Calculated properties

- amorphous HfO2 with 6.7 OH per nm², reaction [C2H5O]* + Hf(MeCp)2Me(OMe) → Me* + [C2H5O]Hf(MeCp)2(OMe) (Hf(MeCp)2Me(OMe) = methoxo(methyl)bis(methylcyclopentadienyl)hafnium) at a full inhibitor layer of ethanol (bound by EtOH + OH* → C2H5O* + H2O; 5.9 per nm²), 1.19 nm² cell, gas at 10 Pa: transition-state theory on HSE06-D3(BJ)//r²SCAN+rVV10 (remark: not checked against measurements; a higher saddle may lie on the way; one patch of a glass that a learned potential made; with estimated vibrations) log10(k/s⁻¹) from the adsorbed state at 250 °C -24.6
- Cu(111) (clean surface), reaction Ru(PhEt)(Et-chd) → Ru(PhEt)* + Et-chd* (Ru(PhEt)(Et-chd) = (1-ethyl-1,4-cyclohexadiene)(ethylbenzene)ruthenium) at a full inhibitor layer of acetic acid (bound by AcOH → C2H3O2* + ½ H2; 6.7 per nm²), less one molecule per cell,, 1.48 nm² periodic slab, gas held at 10 Pa: transition-state theory on rev-vdW-DF2//r²SCAN+rVV10 (remark: not checked against measurements; a surface atom is drawn up, over an unknown barrier; from a constrained structure, not a true saddle; the inhibitors move aside, over an unknown barrier; with estimated vibrations) log10(k/s⁻¹) from the adsorbed state at 250 °C -14.0
- bare TiN(100) surface, reaction ZnEt2 → ZnEt* + Et* (ZnEt2 = diethylzinc) at a full inhibitor layer of butanethiol (bound by BuSH → C4H9S* + ½ H2; 5.6 per nm²), less one molecule per cell,, 1.78 nm² periodic slab, gas held at 10 Pa: transition-state theory on rev-vdW-DF2//r²SCAN+rVV10 (remark: not checked against measurements; from a constrained structure, not a true saddle; other bonds change too; the inhibitors move aside, over an unknown barrier; the reference layer relaxed to a lower form; the top may be a constrained point on the way into the layer; with estimated vibrations) log10(k/s⁻¹) from the adsorbed state at 250 °C 2.7
- W(110) (clean surface), reaction Mo(NMe2)4 → Mo(NMe2)3* + NMe2* (Mo(NMe2)4 = tetrakis(dimethylamido)molybdenum) at a full inhibitor layer of aniline (bound by aniline → C6H6N* + ½ H2; 2.7 per nm²), 1.48 nm² periodic slab, gas held at 10 Pa: transition-state theory on rev-vdW-DF2//r²SCAN+rVV10 (remark: not checked against measurements; from a constrained structure, not a true saddle; its electronic state is in doubt; with estimated vibrations) log10(k/s⁻¹) from the adsorbed state at 250 °C -30.4
- OH-terminated α-cristobalite SiO₂(101) (single silanols, 4.9 OH/nm²), reaction O-[C3H9Si]* + HfCl4 → O-HfCl3* + [C3H9Si]Cl at a full inhibitor layer of (dimethylamino)trimethylsilane (bound by SiMe3(NMe2) + H* → SiC3H9* + C2H7N; 2.5 per nm²), less one molecule per cell,, 1.63 nm² periodic slab, gas held at 10 Pa: transition-state theory on optB88-vdW//r²SCAN+rVV10 (remark: not checked against measurements; with estimated vibrations) log10(k/s⁻¹) from the adsorbed state at 250 °C -7.6
- Ru(0001) (clean surface), reaction HfCp2Me2 → Hf(C5H5)Me2* + C5H5* (HfCp2Me2 = bis(cyclopentadienyl)dimethylhafnium) at a full inhibitor layer of acetic acid (bound by AcOH → C2H3O2* + ½ H2; 7.6 per nm²), 1.57 nm² periodic slab, gas held at 10 Pa: transition-state theory on optB88-vdW//r²SCAN+rVV10 (remark: not checked against measurements; a structure isn't fully relaxed; a surface atom is drawn up, over an unknown barrier; from a constrained structure, not a true saddle; the inhibitors move aside, over an unknown barrier; the top may be a constrained point on the way into the layer; with estimated vibrations) log10(k/s⁻¹) from the adsorbed state at 250 °C -50.7
- native oxide of Co metal (wurtzite CoO(0001) model, 5.7 bridging OH groups per nm²), reaction O-H* + Ru(tmm)(CO)3 → O-Ru(CO)3(tmm·H)* (Ru(tmm)(CO)3 = tricarbonyl(trimethylenemethane)ruthenium) at a full inhibitor layer of aniline (bound by aniline + OH* → C6H6N* + H2O; 3.6 per nm²), less one molecule per cell,, 1.40 nm² periodic slab, gas held at 10 Pa: transition-state theory on rev-vdW-DF2//r²SCAN+rVV10 (remark: not checked against measurements; a higher saddle may lie on the way; an unconfirmed saddle; this method nearly closes the oxide's gap; with estimated vibrations) log10(k/s⁻¹) from the adsorbed state at 250 °C 3.6